## Hf<sub>2</sub>N<sub>2</sub>Se (space group P6<sub>3</sub>/mmc, hexagonal), +0.8% (0001) biaxial strain
r2SCAN results
volume: 15.0 Å³ per atom

## Zr<sub>3</sub>TiC<sub>2</sub>Sn<sub>2</sub> (space group P3m1, trigonal)
PET-MAD-S 1.6 (machine-learned potential) results
elastic constant C44: 86.59 GPa
Poisson's ratio (Hill average): 0.211
longitudinal speed of sound in a polycrystal: 5.611 km/s
transverse speed of sound in a polycrystal: 3.394 km/s
elastic Debye temperature: 431.5 K

## BaMnZnF<sub>6</sub> (space group P312, trigonal)
HSE06 results
largest spin moment on one atom: 4.645 μB

## TlVF<sub>8</sub> (space group Amm2, orthorhombic), under uniaxial strain of +2% in the [001] direction, other dimensions fixed
rSCAN results
mean electron mass: 0.59 electron masses

## Sr<sub>2</sub>Ti<sub>2</sub>Sb<sub>2</sub>OF<sub>2</sub> (space group I4/mmm, tetragonal), -1% (001) biaxial strain
optB88-vdW results
volume: 19.8 Å³ per atom

## Ca<sub>2</sub>AgBiSe<sub>4</sub> (space group P2/m, monoclinic)
r2SCAN results
hole mass (harmonic mean over directions): 0.464 m_e
shear modulus (Hill average): 26.66 GPa
Young's modulus (Hill average): 69.01 GPa
Poisson's ratio (Hill average): 0.294
longitudinal speed of sound in a polycrystal: 3.997 km/s

## Co<sub>3</sub>Pd (space group P6<sub>3</sub>/mmc, hexagonal), AFM, alternating (0001) planes
r2SCAN results
volume: 12.0 Å³ per atom

## h-BN (space group P63/mmc), -3.6% uniaxial strain along [1-100], other dimensions held
GFN1-xTB (tight binding) results
energy relative to the unstrained cell: 33.34 meV/atom
uniaxial stress, positive in tension: -33.28 GPa

## InAlSbAs (space group P3m1)
SevenNet-0 (machine-learned potential) results
shear modulus (Hill average): 17.14 GPa
Young's modulus (Hill average): 45.96 GPa
elastic constant C11: 68.05 GPa
elastic constant C12: 36.91 GPa
elastic constant C13: 35.04 GPa
elastic constant C33: 85.64 GPa

## MgNi<sub>2</sub>Ga (space group Pm-3m, cubic)
LDA results
remark: doubtful: it includes the strain energy of another functional's geometry
energy relative to the Fm-3m order: -3.842 meV/atom

## Sc8Co4SnSb3 (space group Cm)
PBEsol results
density: 6.052 g/cm³
mean distance to the nearest neighbour: 2.633 Å
lattice constant a: 11.35 Å
lattice constant b: 8.579 Å
lattice constant c: 6.756 Å
β of the conventional cell: 115.8 °

## MgCd<sub>5</sub>ZnTe<sub>7</sub> (space group R3m, rhombohedral), under uniaxial strain of +2% in the [11-20] direction, other dimensions fixed
PBEsol results
theoretical band gap: 0.68 eV

## La<sub>2</sub>AuZnSi<sub>2</sub> (space group P-6m2, hexagonal)
r2SCAN results
density of states within about 0.2 eV of the Fermi level: 0.749 states/eV per atom

## Na2IrF6 (space group P-31m)
rev-vdW-DF2 results
net moment: 0.11 μB per atom

## BaZrSe<sub>3</sub> (space group I4/mcm, tetragonal)
MS-PBEl results
remark: doubtful: it includes the strain energy of another functional's geometry
energy of formation: -1.68 eV per atom

## Si<sub>3</sub>As<sub>4</sub> (space group P-43m, cubic), under uniaxial strain of -3% in the [111] direction
r2SCAN results
lattice constant a: 5.295 Å
density: 4.299 g/cm³
mean distance to the nearest neighbour: 2.370 Å
shortest distance from As to its first shell of neighbours: 2.364 Å
longest distance from As to its first shell of neighbours: 2.405 Å
mean transverse strain: 0.565 %